Pm-3m ScPt(110) on P212121 BaSiO3(001) by r2SCAN+rVV10 with HSE06 band edges (remark: this method failed a lab check: a barrier's change between two metals on one substrate) -> electron injection barrier 0.670 eV, hole injection barrier 5.79 eV
monolayer ZrSe2 on PtTe2 by r2SCAN+rVV10 with HSE06 band edges (remark: this method failed a lab check: a barrier's change between two contacts, against spectra) -> electron injection barrier 0.226 eV, hole injection barrier 0.817 eV
Fm-3m Pt(100) on P-43m Cu3NbSe4(110), fit 4 by r2SCAN+rVV10 (remark: this method failed a lab check: work of separation) -> work of separation 2.13 J/m²
F-43m AlAs(110) on P4/nmm BiOCl(001) by r2SCAN+rVV10 with HSE06 band edges -> VBO (AlAs − BiOCl) 2.96 eV, CBO (AlAs − BiOCl) 1.58 eV
I41/a BaWO4(101) on Pna21 MgSiN2(010) by r2SCAN+rVV10 with HSE06 band edges -> VBO (BaWO$_{4}$ − MgSiN$_{2}$) -2.78 eV, CBO (BaWO$_{4}$ − MgSiN$_{2}$) -2.16 eV
WSSe/ZrSe$_{2}$ heterobilayer by r2SCAN+rVV10 with HSE06 band edges (remark: this method failed a lab check: barrier for holes) -> VBO (ZrSe$_{2}$ − WSSe) -0.709 eV
LaOI/ZrS$_{2}$ heterobilayer by r2SCAN+rVV10 with HSE06 band edges (remark: this method failed a lab check: barrier for holes) -> VBO (ZrS$_{2}$ − LaOI) -0.00561 eV
cubic Xe (100) on top of cubic Ca$_{3}$BiN (100) by r2SCAN+rVV10 -> work of separation 0.133 J/m², minimum interfacial distance 3.51 Å, interface dipole barrier -0.469 eV
KTa0.5Nb0.5O3/Y0.5Bi0.5ScO3 on KTa0.5Nb0.5O3(001) by a dielectric-dependent hybrid + spin-orbit coupling (remark: this method failed a lab check: barrier for electrons) -> CBO (Y$_{0.5}$Bi$_{0.5}$ScO$_{3}$ − KTa$_{0.5}$Nb$_{0.5}$O$_{3}$) 1.72 eV
cubic SrF$_{2}$ (110) on top of cuprite Cu$_{2}$O (110) by r2SCAN+rVV10 -> work of separation 0.926 J/m², minimum interfacial distance 1.86 Å, interface dipole barrier -1.89 eV
Fm-3m TaN(100) on I41/amd Mg2NF(001) by r2SCAN+rVV10 (remark: this method failed a lab check: work of separation) -> work of separation 1.05 J/m²
Fm-3m ZrO2(110) on F-43m TiPtGe(110) by r2SCAN+rVV10 with HSE06 band edges -> VBO (ZrO$_{2}$ − TiPtGe) -3.43 eV, CBO (ZrO$_{2}$ − TiPtGe) 0.0566 eV
Al3W on amorphous ZrO2 by r2SCAN (remark: a learned potential made the glass) -> workfunction of the detached gate metal 4.16 eV, rigid work of separation 1.98 J/m²
In (101) in contact with Ta$_{2}$O$_{5}$ (111) by r2SCAN+rVV10 (remark: this method failed a lab check: a work of adhesion's change between two substrates) -> work of separation 0.440 J/m², work of adhesion (capped at twice the metal surface energy) 0.438 J/m², contact angle θ 98.8 deg
orthorhombic SrN$_{6}$ (011)/SnSe (010) (Cmcm) interface, lattice match 2 by r2SCAN+rVV10 with HSE06 band edges -> VBO (SrN$_{6}$ − SnSe) -2.26 eV, CBO (SrN$_{6}$ − SnSe) 2.17 eV
hexagonal Li$_{3}$P (10$\bar{1}$0) with a fcc Ag (111) overlayer, lattice match 4 by r2SCAN+rVV10 with HSE06 band edges (remark: this method failed a lab check: a barrier's change between two metals on one substrate) -> electron injection barrier 0.183 eV, hole injection barrier 1.10 eV
InAs/In$_{0.6875}$Al$_{0.3125}$As$_{0.9375}$Sb$_{0.0625}$ heterostructure grown on InAs(001) by HSE06 + spin-orbit coupling -> CBO (In$_{0.6875}$Al$_{0.3125}$As$_{0.9375}$Sb$_{0.0625}$ − InAs) 0.374 eV, VBO (InAs − In$_{0.6875}$Al$_{0.3125}$As$_{0.9375}$Sb$_{0.0625}$) -0.00105 eV, calculated E$_{g}$(InAs) 0.300 eV, calculated E$_{g}$(In$_{0.6875}$Al$_{0.3125}$As$_{0.9375}$Sb$_{0.0625}$) 0.673 eV
P4/ncc Sr3SiO5(110) on P21/c TaON(100) by r2SCAN+rVV10 with HSE06 band edges -> VBO (Sr$_{3}$SiO$_{5}$ − TaON) 0.510 eV, CBO (Sr$_{3}$SiO$_{5}$ − TaON) 3.04 eV
fcc Pt (100) on top of orthorhombic AlGaN$_{2}$ (010) [wurtzite (10-10)] by r2SCAN+rVV10 (remark: this method failed a lab check: work of separation) -> work of separation 3.00 J/m²
I41/amd Sn(100) on Fm-3m K2Te(111) by r2SCAN+rVV10 with HSE06 band edges (remark: this method failed a lab check: a barrier's change between two metals on one substrate) -> electron injection barrier 1.16 eV, hole injection barrier 1.63 eV
hexagonal Hf$_{3}$Al$_{3}$C$_{5}$ (0001) on top of perovskite YScO$_{3}$ (001) by r2SCAN+rVV10 (remark: this method failed a lab check: work of separation) -> work of separation 2.76 J/m²
trigonal Mg$_{3}$Se$_{2}$S in P$\bar{3}$m1 by r2SCAN -> D$_{calc}$ 3.73 g/cc, E$_{coh}$ 3.71 eV atom⁻¹
rhombohedral GeSb$_{2}$Te$_{4}$ (0001) on top of rhombohedral RbSmS$_{2}$ (10$\bar{1}$1), lattice match 2 by r2SCAN+rVV10 -> work of separation 0.212 J/m², minimum interfacial distance 3.41 Å, interface dipole barrier 0.971 eV
InAs$_{1-x}$P$_{x}$ (x = 0.875)/In$_{0.875}$Ga$_{0.125}$As$_{0.375}$P$_{0.625}$ heterostructure grown on InP(001) by HSE06 + spin-orbit coupling -> CBO (In$_{0.875}$Ga$_{0.125}$As$_{0.375}$P$_{0.625}$ − InAs$_{0.125}$P$_{0.875}$) -0.129 eV, VBO (InAs$_{0.125}$P$_{0.875}$ − In$_{0.875}$Ga$_{0.125}$As$_{0.375}$P$_{0.625}$) -0.119 eV, calculated E$_{g}$(InAs$_{0.125}$P$_{0.875}$) 1.23 eV, calculated E$_{g}$(In$_{0.875}$Ga$_{0.125}$As$_{0.375}$P$_{0.625}$) 0.985 eV